DFT results

[LDA] HfWGeSiO8 (P-1): formation energy = -2.77 eV/atom